DFT results

compound	functional	remark	result	experiment
CuGa2/AlGaN2(0001) contact	r2SCAN with HSE06 band edges	this method failed its lab check	electron barrier height 2.20 eV; hole barrier height 1.98 eV	-
platinum dialuminide/gallium nitride (000-1) contact	r2SCAN with HSE06 band edges	this method failed its lab check	electron barrier height 0.77 eV; hole barrier height 2.39 eV	-
iron(110) on a gallium nitride (11−20) (wurtzite type) substrate	r2SCAN+rVV10 with HSE06 band edges	-	electron barrier height 1.02 eV	Fe on GaN: Schottky barrier for electrons 0.85 eV (chemically cleaned, air-exposed surface, I-V)
Fm-3m cobalt(110) deposited on R-3m RbSmO2(10-14)	r2SCAN+rVV10 with HSE06 band edges	this method failed a lab check: a barrier's change between two metals on one substrate; 4f levels left out	electron barrier height 1.36 eV; hole barrier height 3.53 eV	-
P-62m tantalum nitride (10-11) deposited on P-42_1m barium triselenide (001)	r2SCAN+rVV10 with HSE06 band edges	this method failed a lab check: a barrier's change between two metals on one substrate	electron barrier height 0.75 eV; hole barrier height 1.11 eV	-
Fm-3m iridium(100) deposited on Fm-3m lanthanum nitride (100)	r2SCAN+rVV10 with HSE06 band edges	this method failed a lab check: a barrier's change between two metals on one substrate	electron barrier height -0.15 eV; hole barrier height 0.80 eV	-
aluminum(110)/gallium(II) sulfide monolayer contact	r2SCAN+rVV10 with HSE06 band edges	this method failed a lab check: a barrier's change between two contacts, against spectra	electron barrier height 0.487 eV; hole barrier height 2.788 eV	-
a-Mg0.9Ba0.1O/molybdenum disulfide monolayer stack	r2SCAN with hybrid band edges	a learned potential made the glass; this method failed its lab check	conduction band offset (CBO, Mg0.9Ba0.1O relative to MoS2) 3.234 eV; valence band offset (VBO, hole barrier) 0.196 eV	-
cobalt distannide/aluminum nitride (10-10) contact	r2SCAN with HSE06 band edges	this method failed its lab check	electron barrier height 3.06 eV; hole barrier height 2.54 eV	-
YCu5/gallium antimonide (100) contact	r2SCAN with HSE06 band edges	this method failed its lab check	electron barrier height 0.20 eV; hole barrier height 0.33 eV	-
Hf on CdTe(001)	r2SCAN with HSE06 band edges	this method failed a lab check: a barrier's change between two contacts on one III–V crystal; this method failed a lab check: a barrier's change between two nitrides or other such compounds on Si or Ge	electron barrier height 0.34 eV; hole barrier height 0.90 eV	-
Au5Sn/aluminum nitride (0001) contact	r2SCAN with HSE06 band edges	this method failed its lab check	electron barrier height 2.36 eV; hole barrier height 3.25 eV	-